Q: What does r2SCAN+rVV10 with HSE06 band edges give for the point defect C(Se) in 2H-tungsten diselenide (space group P6₃/mmc) (remark: such peaks were too low in GaN)?
A: The luminescence band maximum for radiative capture of a hole by the defect with charge -1 is 0.76 eV.

Task: estimate the LAK on r2SCAN geometries result for an O atom (bonded to 1 In and 2 Ga; 3.44 Å from the defect) at interstitial H (charge -1; as H on metal; nearest metals In at 1.9 Å, In at 1.9 Å, Zn at 3.5 Å, Zn at 3.5 Å and In at 3.6 Å) in amorphous In-Ga-Zn-O (In:Ga:Zn = 4:2:3) (remark: such values missed their lab check; a learned potential made the glass; usually not the lowest form at this charge; includes a lasting rearrangement of the glass).
Answer: ¹⁷O quadrupolar coupling constant C_Q 4.56 MHz